Calculations on a H interstitial (H$_{i}$) in zinc-blende Si$_{0.5}$Ge$_{0.5}$ (F$\bar{4}$3m) (an ordered alloy, charge -1) with r2SCAN (remark: such values missed their lab check; one k-point can split like atoms by about 0.3 eV) yield an initial-state Ge 2p BE shift vs. the perfect crystal (avg. of 3 atoms, 2.7 Å from defect center) of -0.50 eV, an initial-state Ge 2p BE shift vs. the perfect crystal (avg. of 3 atoms, 3.0 Å from defect center) of -0.23 eV and an initial-state Ge 2p core-level binding energy shift relative to the pristine crystal for an atom 4.2 Å from the defect center of -0.61 eV.
With r2SCAN, we obtain for a Sn–H defect pair (Sn$_{Ge}$–H$_{i}$) in Ge (at the measured lattice, charge -1) (remark: such values missed their lab check; one k-point can split like atoms by about 0.3 eV) an initial-state Ge 2p core-level binding energy shift relative to the pristine crystal for an atom 0.6 Å from the defect center of -0.70 eV, an initial-state Ge 2p BE shift vs. the perfect crystal (avg. of 3 atoms, 2.5 Å from defect center) of -0.39 eV, an initial-state Ge 2p BE shift vs. the perfect crystal (avg. of 3 atoms, 4.0 Å from defect center) of -0.28 eV, an initial-state Ge 2p BE shift vs. the perfect crystal (avg. of 3 atoms, 4.1 Å from defect center) of -0.42 eV, an initial-state Ge 2p BE shift vs. the perfect crystal (avg. of 3 atoms, 4.6 Å from defect center) of -0.16 eV and an initial-state Ge 2p core-level binding energy shift relative to the pristine crystal for an atom 4.8 Å from the defect center of -0.20 eV.